With DFT (PBEsol), we obtain for YPt2Ni3 [No. 191] an electronic DOS in a window of about ±0.4 eV centered on the Fermi energy of 1.051 states/eV per atom.